First-principles data

HSE06 gives a (110)-oriented tetragonal Fe2Ir3Zn surface (P4/mmm, No. 123) (slab thickness = 7.6 Å) a DOS near EF (about ±0.2 eV) of 0.404 states/eV per atom, a spin polarization P close to the Fermi level of -39.85 % and a maximum local spin moment of 3.563 μB. PBEsol gives Si incorporated on the Zn sublattice in chalcopyrite zinc tin phosphide (I-42d, No. 122) (1 in every 8 substituted) a substitutional energy of 1.5 eV. PBEsol predicts that tetragonal Sc2Zn2Sn (P4/mbm, No. 127) has a G_VRH of 55.11 GPa, a VRH Young's modulus of 135.9 GPa, an elastic stiffness constant C11 of 164.0 GPa, an elastic stiffness constant C12 of 51.54 GPa, an elastic stiffness constant C13 of 53.50 GPa and an elastic stiffness constant C33 of 123.2 GPa. r2SCAN gives a (001)-oriented orthorhombic Gd2ZrO5 surface (Cmcm, No. 63) (slab thickness = 5.4 Å) an electron affinity χ of 1.3 eV. HSE06 predicts that a (100)-oriented tetragonal CaMgSb surface (I4/mmm, No. 139) (slab thickness = 6.6 Å) has a DOS near EF (about ±0.2 eV) of 0.318 states/eV per atom. r2SCAN predicts that rhombohedral Mn3Co3Si2 (R3m, No. 160) has a heat of formation of -0.4 eV atom⁻¹. PBEsol predicts that a (110)-oriented cubic HfZrMoIr surface (F-43m, No. 216) (slab thickness = 9.2 Å) has a surface energy per unit area of 2.5 J m⁻². r²SCAN+SOC predicts that P incorporated on the C sublattice in tetragonal Sr2IrAuC (P4/mmm, No. 123) (1 in every 6 substituted) has a DOS near EF (about ±0.4 eV) of 0.334 states/eV per atom. LDA predicts that a (101)-oriented tetragonal TiVAs surface (P4/nmm, No. 129) (slab thickness = 9.5 Å) has a DOS near EF (about ±0.2 eV) of 1.017 states/eV per atom. r²SCAN-L gives tetragonal YCu4 (I4/mmm, No. 139) (remark: doubtful: it includes the strain energy of another functional's geometry) a heat of formation of -0.1 eV atom⁻¹. PBEsol predicts that tetragonal SnGe2SiS8 (P-4, No. 81) (remark: doubtful) has a directionally averaged hole effective mass (harmonic mean) of 0.615 m0. rMS-RPBEl gives In incorporated on the Nb sublattice in tetragonal NbRh (P4/mmm, No. 123) (25% In-doped) a DOS near EF (about ±0.4 eV) of 0.747 states/eV per atom. PBEsol+SOC predicts that P incorporated on the O sublattice (site 1 of 4) in orthorhombic ordered Mg0.875Zn0.125O (Pmmm, No. 47) (1 in every 16 substituted) has a M_tot per cell of 0.955 μB, a maximum local spin moment of 0.266 μB and a magnitude of the largest atomic orbital magnetic moment of 0.023 μB. r2SCAN predicts that a (110)-oriented cubic ordered NbW0.5Mo0.5 surface (Fm-3m, No. 225) (slab thickness = 6.8 Å) has a work function Φ of 4.7 eV. PBEsol+DMFT predicts that trigonal Nb4V2CN5 (P3m1, No. 156) has a maximum dynamically screened moment of a d shell in the paramagnetic state of 0.183 μB and a maximum short-time (τ = 0) d-shell moment of 1.716 μB. rev-vdW-DF2 gives S substituting for Se (3-fold site) in Sb5Se8 (F-43m) (1 in 32) (remark: doubtful: the cells may differ in a second way, such as a distortion that only some of them made, so their differences needn't come from the stated change) a DOS near EF (about ±0.4 eV) of 0.223 states/eV per atom. r2SCAN gives Cl incorporated on the S sublattice (next to 2 Cu) in orthorhombic CsCuBi2S4 (Cmcm, No. 63) (6.25% Cl-doped) a unit-cell edge length a of 4.218 Å, a lattice parameter b of 14.15 Å, a c-axis length of 14.33 Å, a mean dopant–neighbour distance over the 2 closest atoms of 2.748 Å and a relative variation of the volume per atom of 1.999 %. PBEsol predicts that Li incorporated on the Co sublattice in PtCoO2 delafossite (1 in every 7 substituted) has a substitutional energy of -1.3 eV. r2SCAN predicts that Ga incorporated on the Si sublattice in rhombohedral Co3Al3Si (R-3m, No. 166) (1 in every 4 substituted) (remark: doubtful) has a M_tot per cell of 5.113 μB. MACE-MPA-0 (machine-learned potential) gives Pb incorporated on the Mg sublattice in orthorhombic BaMgAg (Pnma, No. 62) (1 in every 8 substituted) a substitutional energy of -0.5 eV. HSE06 gives neutral Zn on the Cd site (site 2 of 3) in rhombohedral Cd3Zn4S4Se3 (R3m, No. 160) (supercell size: 42 atoms) a theoretical maximum gap around the Fermi energy of 1.932 eV and a theoretical energy gap between occupied and unoccupied states of 1.932 eV. r2SCAN predicts that monoclinic Bi3TeSe3 (P21/m, No. 11) has a minimum nearest-neighbour distance of 2.805 Å. PBEsol+DMFT gives Cu incorporated on the Ni sublattice in rhombohedral CoNi2Al4 (R-3m, No. 166) (1 in every 8 substituted) a maximum dynamically screened moment of a d shell in the paramagnetic state of 0.119 μB and a maximum short-time (τ = 0) d-shell moment of 1.329 μB. r2SCAN predicts that Zr incorporated on the vanadium sublattice in alpha-zinc orthovanadate (1 in every 4 substituted) has a maximum local spin moment of 0.116 μB. B1WC predicts that neutral P on the In site in orthorhombic In2Ga2P3As (Amm2, No. 38) (supercell size: 32 atoms) has a theoretical maximum gap around the Fermi energy of 0.684 eV and a theoretical energy gap between occupied and unoccupied states of 0.684 eV. HSE06 gives a (100) film of Nb4SiBi2 (about 10 Å thick (on the ordered crystal's own axes), with Ta for the outermost Nb) a work function Φ of 4.5 eV. TM gives a neutral At vacancy in cubic thallium astatide (Fm-3m, No. 225) (supercell of 32 atoms, under thallium-rich conditions) (remark: doubtful: it includes the strain energy of another functional's geometry) an energy of formation of 1.4 eV. HSE06 gives a substitutional Sb impurity in 2H-elemental silver (3.12% Sb-doped) a DOS near EF (about ±0.4 eV) of 0.251 states/eV per atom. r2SCAN predicts that Ga incorporated on the Al sublattice (11-fold site) in tetragonal MgPtAl5 (P4/mmm, No. 123) (1 in every 20 substituted) has a substitutional energy of 0.2 eV. r2SCAN predicts that neutral At on the Cd site in a sheet of CdAt2 (supercell size: 36 atoms) has a theoretical maximum gap around the Fermi energy of 1.010 eV and a theoretical energy gap between occupied and unoccupied states of 0.733 eV. N12 gives Zn incorporated on the In sublattice (site 2 of 2) in rhombohedral Gd3InO6 (R-3, No. 148) (1 in every 4 substituted) (remark: doubtful: it includes the strain energy of another functional's geometry) a substitutional energy of 2.6 eV. B3PW91 gives N incorporated on the As sublattice (site 1 of 2) in monoclinic Al8P3As2Sb3 (Cm, No. 8) (1 in every 4 substituted) (remark: doubtful) a theoretical maximum gap around the Fermi energy of 0.264 eV and a theoretical energy gap between occupied and unoccupied states of 0.264 eV.